N2H4 adsorbed on Mo(321); RPBE//rev-vdW-DF2 (remark: the same calculation in rev-vdW-DF2 missed its lab check on binding energies); ΔG of adsorption at 200 °C and a pressure of 10 Pa, harmonic adsorbate model: 0.13 eV; ΔG of adsorption at 300 °C and a pressure of 10 Pa, harmonic adsorbate model: 0.38 eV; ΔG of adsorption at 400 °C and a pressure of 10 Pa, harmonic adsorbate model: 0.63 eV